At the RPBE//rev-vdW-DF2 level, the conversion of Ni(CH3C(O)CHC(CH2)O) to Ni plus CH3C(O)CHC(CH2)O (all adsorbed) on a Ni2Al3(10-11) slab terminated by Al atoms (remark: the saddle is mainly another motion than the bond's breaking) shows a forward activation barrier from the adsorbed reactant of 0.57 eV.